First-principles data

MoF2* + H* → MoF* + HF* on Mo(321) / RPBE//rev-vdW-DF2 (remark: this method puts whole depositions too far uphill) / energy of reaction with all species adsorbed separately: 1.22 eV
reaction Ru(cod)(CO)2* → Ru(cod)(CO)* + CO* on Ru(0001), cod: 1,5-cyclooctadiene / optB88-vdW//rev-vdW-DF2 (remark: this method puts whole depositions too far uphill) / energy of reaction with all species adsorbed separately: -0.12 eV